Simulation summary

monoclinic HfO2 [P21/c], W on Hf's site next to a vacancy of O, on the O site with 4 Hf neighbours at a mean 2.20 Å, net spin 1 μB at charge +1 and 2 μB at charge 0
functional: HISS
remark: such barriers missed their lab check, and real ones can be far lower
electron capture barrier Eb (classical, CCD, initial charge state q = +1): 0.59 eV
Marcus electron-capture barrier, q = +1: 0.57 eV

unsupported 6-cation-layer Hf₀.₅Zr₀.₅O₂ (001) slab cleaved from the antipolar Pbca phase, 10.0 × 5.2 × 5.1 Å indexing cell, Hf,Zr alternating planes, bare, 2 Gd_Hf with 1 V_O per 53 Å² cell, surface-cation-layer dopants
functional: r2SCAN on r2SCAN+rVV10 geometries
remark: not checked against measurements; includes a lasting rearrangement of the host
E_sol (from bixbyite Gd₂O₃, releasing m-HfO₂): -0.405 eV per Gd
doping-induced change in the vacuum level difference (dopant-side surface minus opposite surface): -0.17 eV

amorphous indium gallium oxide with an atomic In:Ga ratio of 1:1, Ga atom (bonded to 5 O; 2.59 Å from the defect) at interstitial H (charge -1; as a hydroxyl; nearest metals Ga at 2.4 Å, Ga at 2.6 Å, Ga at 2.6 Å, In at 2.7 Å and In at 3.4 Å)
functional: HSE06 on r2SCAN geometries
remark: such values missed their lab check; a learned potential made the glass; metals trap two of the electrons, and in HSE06 such forms are almost never as stable as charge +1
⁷¹Ga quadrupole coupling constant (C_Q): 14.7 MHz

reaction WCl₆(g) + 3/2 N₂H₄(g) → W(s) + 3/2 N₂(g) + 6 HCl(g)
functional: optB88-vdW//rev-vdW-DF2
remark: this method missed its lab check, putting depositions too far uphill
reaction energy without zero-point or thermal corrections: 1.18 eV
reaction Gibbs energy at 200 °C with all gaseous species at partial pressures of 1 bar: -2.90 eV
reaction Gibbs energy at 300 °C with all gaseous species at partial pressures of 1 bar: -3.60 eV
reaction Gibbs energy at 400 °C with all gaseous species at partial pressures of 1 bar: -4.30 eV

WOCl4 adsorbed on TiN(111), with a full layer of NH in the places of the next N, coverage 1.08 per nm², intact
functional: rev-vdW-DF2
remark: not checked against measurements; an idealized termination
E_ads (negative for stable adsorption): -1.73 eV

Zn_Hf defect near the interface between amorphous HfO₂ and the amorphous In₃GaZn₂O₈ beneath it, at a depth of 2.5 Å in amorphous HfO₂ from interface 2, 7-fold coordinated by O
functional: r²SCAN
remark: one site in one model; shallow levels aren't counted; includes a wider rearrangement of the stack
thermodynamically stable charge state with EF at the valence band maximum of amorphous In₃GaZn₂O₈: 0.00 e
stable charge state at the CBM of amorphous In₃GaZn₂O₈: -2 e

Nb(CH₃)₃Cl₂ + Zn(C₂H₅)₂ → Nb(C₂H₅)(CH₃)₂Cl₂ + Zn(C₂H₅)(CH₃) (gas-phase ligand exchange)
functional: ωB97M-V//ωB97X-D3(BJ)
Eckart κ(T) for the highest transition state at T = 100 °C: 1
Eckart κ(T) for the highest transition state at T = 200 °C: 1
Eckart κ(T) for the highest transition state at T = 300 °C: 1
Eckart κ(T) for the highest transition state at T = 400 °C: 1

amorphous form of Ga₂O₃, O atom (bonded to 3 Ga; 2.08 Å from the defect) at an O vacancy with one H 2.3 Å away (charge -1; as H on metal; the missing O was bonded to 3 Ga; the metals nearest to the vacant site are Ga at 1.0 Å, Ga at 1.7 Å, Ga at 3.0 Å, Ga at 3.5 Å and Ga at 3.6 Å)
functional: r²SCAN
remark: such values missed their lab check; a learned potential made the glass; metals trap two of the electrons; includes a lasting rearrangement of the glass
¹⁷O NMR quadrupolar coupling parameter C_Q: 5.91 MHz
EFG asymmetry parameter η: 0.21

rhombohedral Bi₂Te₃ [R3̄m], Si_Bi center
functional: DD-RSH-CAM
remark: spin-orbit coupling matters here, and is left out; this method missed its lab check
E(1+/1−) - E_VBM: 0.22 eV
E_CBM - E(1+/1−): 0.48 eV

aqueous cleavage of the Ti-N bond of Ti(NH2)3-NHTi(NH2)3 (a cluster model of a nitrogen-rich nitride of Ti) by HF2⁻, 3 extra explicit H2O, [etchant] = 1 M, incoming ligand coordinates to the metal first
functional: ωB97M-V/C-PCM//B3LYP-D4
remark: this method missed its lab check; no saddle was found, so a constrained structure stands in for it; includes the metal's uptake of water; the metal may hold too few waters; forms with a further bridge, which can be much lower, were left out
ΔG(isolated reactants → transition state 2) for cleavage of the Ti–N bond at 25 °C: -306.7 kJ/mol

Pca2₁ Hf₀.₅Zr₀.₅O₂ with 6.25% Ca on cation sites, compensated by vacancies on 3.12% of O sites, Hf₁₅Zr₁₅Ca₂O₆₂ SQS (one configuration), (001) film strained biaxially by +2%, collective polarization reversal, anions crossing the cation planes, Pbcm-mediated
functional: r2SCAN+rVV10
mean anion travel with respect to the cation sublattice: 0.725 Å
path-averaged dynamical charge of the anion: -2.04 e

AlI3 adsorbed on Al/Rh-terminated RhAl(110) precovered with 4.9 I per nm², 1.01 nm² cell
functional: RPBE//rev-vdW-DF2
remark: the same calculation in rev-vdW-DF2 missed its lab check on clean surfaces; an adsorbed state may be short-lived; it may split as it lands; the clean surface was searched harder than the layer
adsorption energy difference from the bare surface (positive if weaker): 2.98 eV

clean Si(001)-(2×1) surface, band of the antisymmetric Ge-H stretch of GeH3 bonded to Ge (2 modes per cell) at the reacting site after the step GeH4(g) → GeH3* + H* (at neighbouring atoms of two dimers in one row (bare Si and bare Ge)), simulation cell of 2.4 nm²
functional: PBEsol
remark: not checked against measurements; the product may have lower forms
surface-normal component of the infrared intensity per cell: 4.9 km/mol

amorphous indium gallium oxide with an atomic In:Ga ratio of 1:5, O atom (neighbours Ga at 1.81 Å (which has 4 O), Ga at 2.03 Å (6 O), In at 2.20 Å (5 O)), pristine, quenched model 1, 1 eV broadening, energies calibrated against the measured ZnO peak
functional: r2SCAN with a full core hole
remark: such values missed their lab check; a learned potential made the glass
O K-edge XANES onset energy at σ = 0.25 Mb: 531.94 eV
centroid energy of the O K-edge absorption spectrum between 528 and 548 eV: 538.66 eV
E_peak (O K-edge XAS, peak 1 of 3): 535.0 eV
O K-edge absorption peak energy (2nd of 3 peaks): 539.1 eV
E_peak (O K-edge absorption, peak 3 of 3): 543.3 eV

the aqueous cleavage of the Si-O bond of Si(OH)3-OC(O)CH3 (a cluster model of deposited SiO2) by H3PO4, 3 further explicit waters, etchant at 1 mol/L, associative path
functional: r2SCAN-D4/SMD//B3LYP-D4
remark: this method missed its lab check; the change with temperature is unreliable
base-10 logarithm of the per-bond Eyring rate in s⁻¹ at 80 °C and an etchant concentration of 1 mol L⁻¹: 6.7
base-10 logarithm of the per-bond Eyring rate in s⁻¹ at 160 °C and an etchant concentration of 1 mol L⁻¹: 5.7

H₂SO₅-induced Si–C bond oxidation in aqueous medium for a cluster mimicking low-k SiOC:H (Si(OSiH₃)(OH)₂-CH₃), 3 extra explicit H2O, preassociated etchant at 1 mol/L, multistep oxidation
functional: PBE0-D3(BJ)/SMD//B3LYP-D4
remark: this method missed its lab check
Gibbs free energy of activation ΔG‡ at 25 °C for the greatest climb from the reactants or any previously reached minimum: 132.4 kJ/mol
decadic logarithm of the Eyring–Polanyi rate per bond in s⁻¹ at 25 °C with the pre-formed etchant complex at 1 mol dm⁻³: -10.4